DFT results

crystal, space group, method, remark, result
Mn15Si8O32, #1, r2SCAN+U, the magnetic order is undecided, magnetic moment per atom 0.4 μ_B/atom
TaWS, #129, vdW-DF3-opt2, -, magnetic moment per atom 0.0 μ_B/atom
Mg3HfTi5O3N6, #107, DFT-r2SCAN, -, shear modulus μ 172 GPa; Young's modulus 414 GPa
(110) La4Mg6IrSn6 surface, #229, DFT-r2SCAN, -, surface energy 1.0 J/m^2
(22-1) Al2(CN2)3 surface, #12, DFT-r2SCAN, -, surface energy 0.6 J/m^2
ThRh2As, #14, r2SCAN+rVV10, -, D_calc 11.29 g/cm³; energy above the convex hull of competing phases 46 meV per atom; atomisation energy per atom 6.27 eV/atom; electronic density of states at the Fermi level N(E_F) 0.41 per eV per atom
ordered Hf0.2Zr0.8N, #87, DFT-r2SCAN, -, ΔE_f -1.9 eV/atom
La4MgSi4, #62, DFT-r2SCAN, -, K_0 57 GPa
Y7MoSi8O28, #1, DFT-HSE06, -, theoretical E_gap 4.1 eV
Zr3Be2PbSi2Bi, P3m1, DFT-r2SCAN, -, theoretical E_gap 0.0 eV
SrAu2O4, #88, DFT-r2SCAN, -, D_calc 9.22 g/cm³; energy above the convex hull of competing phases -220 meV per atom; atomisation energy per atom 4.10 eV/atom
YScGe2, #38, r2SCAN+rVV10, -, D_calc 5.57 g/cm³; energy above the convex hull of competing phases 31 meV per atom; atomisation energy per atom 5.10 eV/atom; electronic density of states at the Fermi level N(E_F) 0.46 per eV per atom